r2SCAN + spin-orbit coupling gives InSe3 in P1 a spin splitting of the valence band of 59 meV and a spin splitting of the conduction band of 60 meV.

r2SCAN + spin-orbit coupling predicts that C18H32Cl2N2O4 in P-1 has a spin splitting of the valence band of 0.00 meV, a valence-band spin-splitting coefficient α of 0.00 eV Å, a spin splitting of the conduction band of 0.00 meV and a conduction-band spin-splitting coefficient α of 0.00 eV Å.

r2SCAN + spin-orbit coupling predicts that CaCu2SiSe4 in I-42m has a spin splitting of the valence band of 0.00 meV and a spin splitting of the conduction band of 0.00 meV.

r2SCAN + spin-orbit coupling gives KBi3O4Cl2 in Cmcm a spin splitting of the valence band of 0.00 meV, a valence-band spin-splitting coefficient α of 0.00 eV Å, a spin splitting of the conduction band of 0.00 meV and a conduction-band spin-splitting coefficient α of 0.00 eV Å.